Simulation summary

| Compound | System | Functional | Remark | Core-level Ga 2p binding-energy shift (relative to its element's mean in the defect-free film) [eV] |
|---|---|---|---|---|
| a-InGaZnO (In:Ga:Zn = 1:4:1) | Ga atom (with a share of the trapped electrons; neighbours O at 1.83 and 1.95 Å; H at 2.14 Å; nearest metal In at 2.68 Å; 2.06 Å from the defect) at an O vacancy holding one H (charge -1; as H on metal; the missing O was bonded to 3 Ga; nearest metals Ga at 1.5 Å, Ga at 2.1 Å, Ga at 2.4 Å, Ga at 3.7 Å and Ga at 3.8 Å) | LAK ΔSCF on r²SCAN geometries | not checked against measurements; a learned potential made the glass; metals trap two of the electrons, and in HSE06 such forms are almost never as stable as charge +1; without the cell's charged background, about 0.2 eV higher per unit of positive charge | -0.38 |
| Ga2O3 in the amorphous state | Ga atom (neighbours O at 1.85, 1.85 and 1.89 Å; H at 1.57 Å; nearest metal Ga at 2.97 Å; 1.57 Å from the defect) at interstitial H (charge -1; as H on metal; nearest metals Ga at 1.6 Å, Ga at 1.8 Å, Ga at 2.8 Å, Ga at 2.8 Å and Ga at 3.0 Å) | HSE06 ΔSCF on r²SCAN geometries | not checked against measurements; a learned potential made the glass; usually not the lowest form at this charge; includes a lasting rearrangement of the glass; without the cell's charged background, about 0.2 eV higher per unit of positive charge | -0.13 |
| indium gallium oxide (amorphous, 1 In per 5 Ga) | Ga atom (neighbours O at 1.82, 1.83 and 1.86 Å; H at 1.61 Å; nearest metal Ga at 3.02 Å; 1.61 Å from the defect) at an O vacancy holding one H (charge +1; as H on metal; the missing O was bonded to 1 In and 2 Ga; nearest metals Ga at 1.7 Å, In at 2.1 Å, Ga at 2.3 Å, Ga at 3.2 Å and Ga at 3.4 Å) | LAK ΔSCF on r²SCAN geometries | not checked against measurements; a learned potential made the glass; without the cell's charged background, about 0.2 eV higher per unit of positive charge | 0.48 |